Calculated properties

compound  space group  theory  result  measured
Ta2VIr  P42/mmc  r²SCAN  plasma frequency ωp 3.61 eV; RMS Fermi velocity 4.23 ×10⁵ m/s; ρλ 16.9 ×10⁻¹⁶ Ω m²; minimum unscreened plasma frequency 3.56 eV; ħω_p (max) 3.63 eV; resistivity × MFP along the best axis 16.8 ×10⁻¹⁶ Ω m²  -
monoclinic K3Ca2TcO6  C2/m  r²SCAN  electron mass parallel to the b-axis 40 m_0; electron mass in a direction 10° away from the perpendicular to the b–c plane 43 m_0  -
orthorhombic disilver selenide  Cmcm  r²SCAN  electron effective mass m* 0.29 m_0  Ag2Se (P212121): electron mass 0.19 m_e (in equilibrium with silver)
U6O11  Cm  r2SCAN+U  electron mass parallel to the b-axis 3.4 m_0; electron effective mass along a direction 19° from [100] 14 m_0; electron effective mass at 19° from c* 20 m_0  -
monoclinic barium metatitanate  C2/c  r²SCAN  mean Bader charge on barium atoms 1.59 e; mean Bader charge on titanium atoms 2.26 e; mean Bader charge on oxygen atoms -1.28 e  -
Ca2Pt4Zn3In  P-4m2  r²SCAN  ε′(633 nm) -11; absorptive part ε2 of the complex permittivity for 633 nm light 17  -
rhombohedral Ba4N2HI  R-3m  HSE06  theoretical energy band gap 1.96 eV  -
monoclinic Ag5ZnGa6  C2/m  r²SCAN  principal EFG component Vzz at the Zn site -3.10 ×10²¹ V/m²; zinc electric field gradient (EFG) asymmetry parameter 0.39; Zn quadrupolar coupling constant CQ (absolute value) 9.13 MHz; highest pure quadrupole resonance frequency of zinc 2.66 MHz  -
cubic Ba2PrRuO6  Fm-3m  r²SCAN  energy offset ΔE to the next same-spin valence band 0.24 eV  -
tetragonal MgPd2Ga4  P4_2/mnm  r²SCAN  imaginary dielectric function ε2 (interband only) at 3 eV 13; imaginary dielectric function ε2 (interband only) at 5 eV 5.7  -
orthorhombic TiAu2Zn2  Cmcm  r²SCAN  unscreened Drude plasma energy 3.78 eV; minimum unscreened ħω_p over polarizations 2.39 eV; ħω of the lowest plasmon 12.40 eV; absorptance averaged over the solar spectrum in the opaque limit 44 %; fraction of daylight transmitted by a 10-nm-thick film 26 %; spectral width of the hyperbolic regime 0.00 eV  -
monoclinic Ta2Nb2C3  C2/m  r²SCAN  elastic stiffness C46 -17.8 GPa  -
Na5AuCl4  I4/mmm  r2SCAN+rVV10  density-of-states mass of conduction electrons 1.9 m_0; effective density of states in the conduction band at room temperature 6.6e+19 cm⁻³; energy separation between the two lowest conduction bands 1.84 eV; effective mass (holes) 0.68 m_0; DOS effective mass m*_DOS (holes) 1.2 m_0; NV (300 K) 3.3e+19 cm⁻³  -
hexagonal Sr7Ca2  P-62m  r²SCAN  Fermi-level DOS projected onto Sr 4d orbitals (per eV per Sr atom) 0.89; Fermi-level DOS projected onto Ca 3d orbitals (per eV per Ca atom) 0.58  -
triclinic C16H8F4I2N2O2  P-1  HSE06  theoretical direct gap Eg^dir 2.53 eV; theoretical SOC-corrected band gap 2.53 eV; theoretical direct band gap with SOC 2.53 eV  -
trigonal YScRuO6  P-31c  r²SCAN  bulk modulus divided by modulus of rigidity 2.29; speed of sound (longitudinal) 7.05 km/s; S-wave velocity VS 3.70 km/s; mean sound speed 4.14 km/s; Debye characteristic temperature 530 K; minimum lattice thermal conductivity 1.5 W/m·K  -